crystal	space group	method	result
CaLa3	P-6m2	DFT (r2SCAN)	density 4.853 g/cm³; mean distance to the nearest neighbour 3.737 Å; lattice constant a 3.790 Å; lattice constant c 12.56 Å; mean distance from the La site to its 12 nearest neighbours 3.791 Å
monoclinic In2Na2OSe3	C2	DFT (r2SCAN)	density 4.276 g/cm³; mean distance to the nearest neighbour 2.337 Å; lattice constant a 11.43 Å; lattice constant b 6.493 Å; lattice constant c 6.315 Å; β of the conventional cell 118.8 °
tetragonal SnC5Si2	I-4	DFT (r2SCAN)	density 4.753 g/cm³; mean distance to the nearest neighbour 1.767 Å; lattice constant a 4.348 Å; lattice constant c 8.681 Å; mean distance from the C site to its 4 nearest neighbours 1.845 Å
tetragonal AlTiSb	P4/nmm	DFT (r2SCAN)	density 5.595 g/cm³; mean distance to the nearest neighbour 2.762 Å; lattice constant a 3.838 Å; lattice constant c 7.924 Å; mean distance from the Al site to its 8 nearest neighbours 2.793 Å